When orthorhombic In2GaSbN4 (Amm2) is calculated with PET-OMat-S (machine-learned potential), the shear modulus (Hill average) is 48.27 GPa, the Young's modulus (Hill average) is 125.8 GPa, the Poisson's ratio (Hill average) is 0.303, the longitudinal speed of sound in a polycrystal is 5.124 km/s, the transverse speed of sound in a polycrystal is 2.724 km/s and the elastic Debye temperature is 365.6 K.

We ran PBEsol on LaIn2BiTe4 (P2/m) (remark: doubtful: differences from other cells or methods may come from unequal k-meshes, smearings or other settings) and found that its shear modulus (Hill average) is 17.64 GPa and its Young's modulus (Hill average) is 44.74 GPa.

When Ag2MgSnSTe3 (Cc) (on the lattice of Ag2CdSnSTe3) is calculated with PBEsol, the shear modulus (Hill average) is 13.17 GPa, the Young's modulus (Hill average) is 35.72 GPa, the Poisson's ratio (Hill average) is 0.356, the longitudinal speed of sound in a polycrystal is 3.330 km/s, the transverse speed of sound in a polycrystal is 1.575 km/s and the elastic Debye temperature is 169.3 K.

When cubic TiMnCoGa (F-43m) is calculated with MACE-MPA-0 (machine-learned potential), the shear modulus (Hill average) is 83.69 GPa, the Young's modulus (Hill average) is 210.8 GPa, the elastic constant C11 is 206.9 GPa, the elastic constant C12 is 115.6 GPa, the elastic constant C44 is 125.4 GPa and the Poisson's ratio (Hill average) is 0.259.

We ran PET-OMat-S (machine-learned potential) on hexagonal YZn2Ga6 (P6/mmm) and found that its shear modulus (Hill average) is 9.91 GPa, its Young's modulus (Hill average) is 27.98 GPa, its elastic constant C11 is 77.95 GPa, its elastic constant C12 is 58.55 GPa, its elastic constant C13 is 35.47 GPa and its elastic constant C33 is 68.50 GPa.

We ran SevenNet-l3i5 (machine-learned potential) on cubic Ti6IrPd (Pm-3) and found that its shear modulus (Hill average) is 37.78 GPa, its Young's modulus (Hill average) is 105.1 GPa, its elastic constant C11 is 221.7 GPa, its elastic constant C12 is 130.7 GPa, its elastic constant C44 is 33.37 GPa and its Poisson's ratio (Hill average) is 0.391.

We ran PBEsol on rhombohedral Mg2ZrSnO6 (R3) and found that its shear modulus (Hill average) is 88.08 GPa, its Young's modulus (Hill average) is 223.9 GPa, its elastic constant C11 is 291.5 GPa, its elastic constant C12 is 121.4 GPa and its elastic constant C13 is 99.76 GPa.

When rhombohedral CaLa2ZrO6 (R3) is calculated with MACE-MPA-0+D3(BJ) (machine-learned potential), the shear modulus (Hill average) is 52.49 GPa, the Young's modulus (Hill average) is 135.9 GPa, the elastic constant C11 is 220.8 GPa, the elastic constant C12 is 109.8 GPa, the elastic constant C13 is 64.69 GPa and the elastic constant C33 is 129.0 GPa.

When rhombohedral C6H18B3Cl6N3Ge3 (R3c) (fixed C6H18B3Cl6N3Si3 cell) is calculated with rVV10, the shear modulus (Hill average) is 7.20 GPa, the Young's modulus (Hill average) is 18.82 GPa, the elastic constant C11 is 29.92 GPa, the elastic constant C12 is 12.58 GPa and the elastic constant C13 is 9.99 GPa.

We ran PET-MAD-S 1.6 (machine-learned potential) on orthorhombic Ba2IrCuCd4 (Amm2) and found that its shear modulus (Hill average) is 18.29 GPa, its Young's modulus (Hill average) is 47.24 GPa, its Poisson's ratio (Hill average) is 0.292, its longitudinal speed of sound in a polycrystal is 2.797 km/s, its transverse speed of sound in a polycrystal is 1.517 km/s and its elastic Debye temperature is 171.0 K.

When tetragonal CaPdPtGe2 (I-4m2) is calculated with MACE-MPA-0 (machine-learned potential), the shear modulus (Hill average) is 21.47 GPa, the Young's modulus (Hill average) is 59.46 GPa, the elastic constant C11 is 125.7 GPa, the elastic constant C12 is 43.92 GPa, the elastic constant C13 is 80.21 GPa and the elastic constant C33 is 125.1 GPa.

When orthorhombic Rb2Li2ZrTe4 (C222) is calculated with PET-MAD-S 1.6+D3(BJ) (machine-learned potential), the shear modulus (Hill average) is 8.33 GPa, the Young's modulus (Hill average) is 21.16 GPa, the Poisson's ratio (Hill average) is 0.270, the longitudinal speed of sound in a polycrystal is 2.502 km/s, the transverse speed of sound in a polycrystal is 1.405 km/s and the elastic Debye temperature is 143.1 K.

We ran PET-OMAD-S+D3(BJ) (machine-learned potential) on monoclinic ordered Sc2Se0.5S0.5Te2 (Pm) and found that its shear modulus (Hill average) is 22.04 GPa, its Young's modulus (Hill average) is 55.76 GPa and its Poisson's ratio (Hill average) is 0.265.

We ran SevenNet-l3i5 (machine-learned potential) on orthorhombic BaPd2Cd (Pmmn) and found that its shear modulus (Hill average) is 15.26 GPa, its Young's modulus (Hill average) is 39.82 GPa, its Poisson's ratio (Hill average) is 0.304, its longitudinal speed of sound in a polycrystal is 2.726 km/s, its transverse speed of sound in a polycrystal is 1.445 km/s and its elastic Debye temperature is 161.7 K.

We ran PET-OMat-S+D3(BJ) (machine-learned potential) on rhombohedral ordered In0.75Ga0.25Te0.25Se0.75 (R3m) and found that its shear modulus (Hill average) is 14.68 GPa, its Young's modulus (Hill average) is 37.20 GPa, its elastic constant C11 is 63.00 GPa, its elastic constant C12 is 20.94 GPa, its elastic constant C13 is 12.20 GPa and its elastic constant C33 is 35.41 GPa.

We ran rVV10 on LiTiRhPb (F-43m) (on the lattice of LiZrRhPb) and found that its shear modulus (Hill average) is 23.89 GPa, its Young's modulus (Hill average) is 64.79 GPa, its elastic constant C11 is 98.23 GPa, its elastic constant C12 is 63.34 GPa and its elastic constant C44 is 29.49 GPa.

When orthorhombic Be8HfTa3 (Fmmm) is calculated with PET-OMat-S (machine-learned potential), the shear modulus (Hill average) is 139.7 GPa, the Young's modulus (Hill average) is 321.9 GPa, the Poisson's ratio (Hill average) is 0.152, the longitudinal speed of sound in a polycrystal is 6.058 km/s, the transverse speed of sound in a polycrystal is 3.881 km/s and the elastic Debye temperature is 557.0 K.

When Ti4Ru5Al (P4/mmm) is calculated with SevenNet-l3i5 (machine-learned potential), the shear modulus (Hill average) is 74.58 GPa, the Young's modulus (Hill average) is 203.6 GPa, the elastic constant C11 is 366.9 GPa, the elastic constant C12 is 192.3 GPa, the elastic constant C13 is 189.3 GPa and the elastic constant C33 is 391.6 GPa.

When hexagonal CdAuSb (P63mc) is calculated with MACE-MPA-0 (machine-learned potential), the shear modulus (Hill average) is 9.52 GPa, the Young's modulus (Hill average) is 27.07 GPa, the elastic constant C11 is 73.95 GPa, the elastic constant C12 is 63.89 GPa, the elastic constant C13 is 45.24 GPa and the elastic constant C33 is 69.37 GPa.

We ran PET-MAD-S 1.6 (machine-learned potential) on tetragonal Sc2Cu2Ga (P4/mbm) and found that its shear modulus (Hill average) is 32.00 GPa, its Young's modulus (Hill average) is 85.09 GPa, its elastic constant C11 is 124.8 GPa, its elastic constant C12 is 58.58 GPa, its elastic constant C13 is 72.38 GPa and its elastic constant C33 is 95.74 GPa.

We ran Stillinger-Weber (force field) on trigonal ZnHg5S2Te4 (P3m1) and found that its shear modulus (Hill average) is 16.51 GPa, its Young's modulus (Hill average) is 44.59 GPa, its elastic constant C11 is 72.39 GPa, its elastic constant C12 is 38.72 GPa, its elastic constant C13 is 36.55 GPa and its elastic constant C33 is 78.03 GPa.

When rhombohedral BiCsSe2 (R-3m) (fixed SmCsSe2 cell) is calculated with r2SCAN, the shear modulus (Hill average) is 19.01 GPa, the Young's modulus (Hill average) is 47.92 GPa, the elastic constant C11 is 58.82 GPa, the elastic constant C12 is 15.05 GPa and the elastic constant C13 is 23.43 GPa.

We ran optPBE-vdW on trigonal CsCdInCl6 (P312) and found that its shear modulus (Hill average) is 5.95 GPa, its Young's modulus (Hill average) is 16.04 GPa, its elastic constant C11 is 33.35 GPa, its elastic constant C12 is 18.49 GPa and its elastic constant C13 is 13.68 GPa.

When monoclinic MnAlB (C2/m) is calculated with PET-OMat-S (machine-learned potential), the shear modulus (Hill average) is 108.0 GPa, the Young's modulus (Hill average) is 262.9 GPa, the Poisson's ratio (Hill average) is 0.217, the longitudinal speed of sound in a polycrystal is 7.819 km/s, the transverse speed of sound in a polycrystal is 4.699 km/s and the elastic Debye temperature is 706.7 K.

We ran SevenNet-0 (machine-learned potential) on rhombohedral IrPd2AgO6 (R3) and found that its shear modulus (Hill average) is 22.99 GPa, its Young's modulus (Hill average) is 65.07 GPa, its elastic constant C11 is 194.6 GPa, its elastic constant C12 is 142.1 GPa, its elastic constant C13 is 104.7 GPa and its elastic constant C33 is 126.1 GPa.

We ran MACE-MPA-0 (machine-learned potential) on tetragonal GeTe3 (P4/mmm) and found that its shear modulus (Hill average) is 18.74 GPa, its Young's modulus (Hill average) is 49.30 GPa, its elastic constant C11 is 70.97 GPa, its elastic constant C12 is 55.83 GPa, its elastic constant C13 is 8.17 GPa and its elastic constant C33 is 114.4 GPa.

When monoclinic ordered Cs1.5K0.5AgSb (Pm) is calculated with PET-MAD-S 1.6+D3(BJ) (machine-learned potential), the shear modulus (Hill average) is 7.85 GPa, the Young's modulus (Hill average) is 20.34 GPa, the Poisson's ratio (Hill average) is 0.296, the longitudinal speed of sound in a polycrystal is 2.374 km/s, the transverse speed of sound in a polycrystal is 1.277 km/s and the elastic Debye temperature is 125.5 K.

When tetragonal LaRh2Ga2 (P4/nmm) is calculated with PET-OMat-S (machine-learned potential), the shear modulus (Hill average) is 24.53 GPa, the Young's modulus (Hill average) is 68.53 GPa, the elastic constant C11 is 152.6 GPa, the elastic constant C12 is 82.16 GPa, the elastic constant C13 is 93.48 GPa and the elastic constant C33 is 158.2 GPa.

We ran PET-OMat-S (machine-learned potential) on tetragonal CaRhFeGe2 (I-4m2) and found that its shear modulus (Hill average) is 52.36 GPa, its Young's modulus (Hill average) is 134.6 GPa, its elastic constant C11 is 182.0 GPa, its elastic constant C12 is 68.04 GPa, its elastic constant C13 is 73.93 GPa and its elastic constant C33 is 148.5 GPa.

We ran PET-MAD-S 1.6 (machine-learned potential) on orthorhombic Cu2ZnSnS2Se2 (Fmm2) and found that its shear modulus (Hill average) is 27.36 GPa, its Young's modulus (Hill average) is 72.13 GPa, its Poisson's ratio (Hill average) is 0.318, its longitudinal speed of sound in a polycrystal is 4.458 km/s, its transverse speed of sound in a polycrystal is 2.303 km/s and its elastic Debye temperature is 276.3 K.

We ran r²SCAN+D3(BJ) on C4H4Br2HgN2 (C2/c) and found that its shear modulus (Hill average) is 5.20 GPa, its Young's modulus (Hill average) is 14.06 GPa, its Poisson's ratio (Hill average) is 0.350, its longitudinal speed of sound in a polycrystal is 2.387 km/s and its transverse speed of sound in a polycrystal is 1.146 km/s.

We ran PET-MAD-S 1.6 (machine-learned potential) on monoclinic Sr3Li4Si2 (C2/m) (remark: doubtful: it relaxed to a cell whose proportions differ from the given one's by over 8%) and found that its shear modulus (Hill average) is 16.95 GPa, its Young's modulus (Hill average) is 41.98 GPa, its Poisson's ratio (Hill average) is 0.238, its longitudinal speed of sound in a polycrystal is 4.485 km/s, its transverse speed of sound in a polycrystal is 2.630 km/s and its elastic Debye temperature is 292.6 K.